With DFT-r2SCAN, we obtain for tetragonal Nb$_{3}$P (I-4) a d$_{NN}$(Nb–P) of 2.55 Å. Calculations on tetragonal spinel Mn$_{2}$CoO$_{4}$ with r2SCAN+U yield a d$_{NN}$(Mn–O) of 1.93 Å and a d$_{NN}$(Co–O) of 1.98 Å. Calculations on Mn(SO4)F (C2/c) with r2SCAN+U yield a d$_{NN}$(S–O) of 1.46 Å, a d$_{NN}$(Mn–O) of 1.90 Å and a d$_{NN}$(Mn–F) of 1.93 Å. Calculations on monoclinic Th$_{2}$PbRb$_{2}$Te$_{6}$ (C2/m) with r2SCAN+rVV10 yield a d$_{NN}$(Th–Te) of 3.13 Å, a d$_{NN}$(Pb–Te) of 3.26 Å and a d$_{NN}$(Rb–Te) of 3.64 Å.